First-principles data

| Formula | Space group | System | Theory | Result |
|---|---|---|---|---|
| ScCr2Ge2 | I4/mmm | (001) biaxial strain, ε = -1.5% | optB88-vdW | DOS near EF (about ±0.2 eV) 0.548 states/eV per atom; largest on-site spin moment 2.045 Bohr magnetons; energy relative to the unstrained structure 3.916 meV/atom; mean in-plane stress σ∥ (positive = tensile) -2.519 GPa |
| Ti3Co2PtSi3 | Cm | under uniaxial strain of +2% in the [001] direction | r2SCAN | DOS near EF (about ±0.2 eV) 0.667 states/eV per atom; energy relative to the unstrained structure 2.932 meV/atom; σ (uniaxial, tension positive) 3.360 GPa |
| Lu3Co2Zn | P4/mmm | - | GAM | DOS near EF (about ±0.2 eV) 0.753 states/eV per atom; spin polarisation in the vicinity of the Fermi level -13.04 %; largest on-site spin moment 1.040 Bohr magnetons |
| Lu3CP | Cmcm | - | HSE06 | DOS near EF (about ±0.2 eV) 0.472 states/eV per atom; isotropic shear modulus μ (Hill approximation) 67.73 GPa; E_Hill 164.4 GPa; polycrystalline Poisson's ratio ν (Hill average) 0.214; polycrystalline longitudinal sound velocity 4.369 km/s; transverse wave speed cT in a polycrystalline solid 2.636 km/s |
| BaYFe4P4 | P4/mmm | under an applied pressure of 3 GPa | HSE06 | DOS near EF (about ±0.2 eV) 0.361 states/eV per atom; isotropic shear modulus μ (Hill approximation) 101.5 GPa; E_Hill 244.6 GPa; elastic stiffness constant C11 338.3 GPa; elastic stiffness constant C12 74.93 GPa; elastic stiffness constant C13 76.91 GPa |
| Pd5Cu3 | P4/mmm | - | r2SCAN | DOS near EF (about ±0.2 eV) 0.946 states/eV per atom; isotropic shear modulus μ (Hill approximation) 53.43 GPa; E_Hill 145.6 GPa; elastic stiffness constant C11 254.3 GPa; elastic stiffness constant C12 116.5 GPa; elastic stiffness constant C13 162.7 GPa |
| Ni7Co | R-3m | lattice fixed to that of Fe7Co | r2SCAN | DOS near EF (about ±0.2 eV) 1.124 states/eV per atom; spin polarisation in the vicinity of the Fermi level -71.39 %; largest on-site spin moment 2.117 Bohr magnetons |
| HfTiNbGa | P4mm | - | PBEsol | DOS near EF (about ±0.2 eV) 0.994 states/eV per atom; mean Fermi velocity ⟨vF⟩ 3.410 10⁵ m/s; isotropic shear modulus μ (Hill approximation) 47.44 GPa; E_Hill 127.1 GPa; elastic stiffness constant C11 173.0 GPa; elastic stiffness constant C12 130.7 GPa |